Q: What does r²SCAN give for a regular As-As bond with added 2 H near the interface of Al2O3 on As-terminated In0.5Ga0.5As(001) (1.2 Å into the In0.5Ga0.5As from interface 2, the lower As-terminated (001) face of In0.5Ga0.5As against Al2O3) (remark: one site in one model; this method missed its lab check)?
A: The As–H bond length in charge state 0 is 1.515 angstrom, the harmonic ν(As-H) at charge state 0 is 2178 cm⁻¹, the anharmonic As-H stretch wavenumber, charge state 0 is 2107 cm⁻¹, the harmonic As-D bond-stretching wavenumber, charge state q = 0 is 1551 cm⁻¹ and the anharmonic As-D stretch wavenumber at charge state 0 is 1515 cm⁻¹.